Simulation summary

| compound | symmetry | case | theory | result |
|---|---|---|---|---|
| SbSe2 | C2/m | sheet, 1 layer | r2SCAN+D3(BJ) | energy of cleavage 0.38 J/m2 |
| HfTi$_{3}$Ge$_{4}$ | Pmmm | neutral vacancy on the titanium sublattice (next to 8 Ge and 4 Ti), 32-atom cell, from the pure elements | r²SCAN | energy of formation 2.20 eV |
| HgAsP | R3m | (11$\bar{2}$0) surface, 3.5 Å film | MACE-MPA-0 (machine-learned potential) | surface formation energy 0.31 J/m2 |
| Ti3In | Pm-3n | neutral Ti vacancy, 32-atom cell | r²SCAN | average DOS within approximately ±0.4 eV of the Fermi level 1.293 states/eV per atom |
| CuF$_{3}$ | R$\bar{3}$c | sulfur-on-fluorine substitution, 1 in 24 | HSE03 | M$_{tot}$ per cell 3 Bohr magnetons; largest local spin magnetic moment μ$_{spin}$ 1.202 Bohr magnetons |
| YHOS | P2$_{1}$/m | (010) surface, 7.7 Å film | HISS | electron affinity χ 1.52 eV |
| Mn$_{5}$Si | P$\bar{6}$2m | (10$\bar{1}$0) surface, 3.7 Å film | PBEsol+DMFT | calculated band gap 0.00 eV |
| RbAg3CdC6N6 | P312 | - | DD-RSH-CAM | calculated largest gap near E$_{F}$ 5.950 eV; calculated highest occupied to lowest unoccupied eigenvalue gap 5.950 eV |
| NiAgCu$_{2}$Al$_{6}$ | P3m1 | (11$\bar{2}$0) surface, 4.1 Å film | DFT-LDA | calculated band gap 0.00 eV |
| LaCo$_{2}$GeN | Cmcm | - | PBEsol+DMFT | largest paramagnetic-state d-shell local moment at long times 0.445 Bohr magnetons; maximum short-time (τ = 0) d-shell moment 1.541 Bohr magnetons; quasiparticle mass enhancement 1.681 |
| BeZn4Te5 | R3m | Ga substituting for Zn (site 3 of 4), 1 in 16 | GGA-PBEsol | ΔE$_{sub}$ 1.18 eV |
| Co2HfSi2 | I4/mmm | Y substituting for Hf, 1 in 5 | HSEsol | average DOS within approximately ±0.4 eV of the Fermi level 0.284 states/eV per atom |